Na2 Np2 S6 V1 in C2/m, #12 by DFT (r2SCAN) → computed bandgap energy 0.40 eV
YbPdF6 in R-3 by DFT (r2SCAN) → computed bandgap energy 0.48 eV
C<sub>9</sub>H<sub>14</sub>BrN in P2<sub>1</sub>, #4 by r2SCAN+rVV10 → computed bandgap energy 4.34 eV
Sc6PN2S3 in C2/m by DFT (r2SCAN) → computed bandgap energy 0.00 eV
K4Sn3Se8 in Ccce by hybrid DFT (HSE06) → computed bandgap energy 2.42 eV
C12H12Br2N2Zn in P-1 by hybrid DFT (HSE06) → computed bandgap energy 4.62 eV
Ni1 Se3 Sn1 Zr1 in Cmcm, #63 by hybrid DFT (HSE06) → computed bandgap energy 0.00 eV
Pb3Zn3V2TeO14 in P321 by hybrid DFT (HSE06) → computed bandgap energy 4.31 eV [lab value: band gap 3.68 eV (trigonal)]
C2 Fe1 O6 Sr1 in P-1, #2 by r2SCAN+U → computed bandgap energy 3.30 eV
Ba1 O7 Te2 Zn1 in Ama2, #40 by hybrid DFT (HSE06) → computed bandgap energy 3.58 eV
Cl6 Cs1 In2 Np1 in R3, #146 by r2SCAN+rVV10 → computed bandgap energy 1.92 eV
C<sub>2</sub>H<sub>5</sub>ClN<sub>4</sub> in P2<sub>1</sub>/c, #14 by hybrid DFT (HSE06) → computed bandgap energy 5.76 eV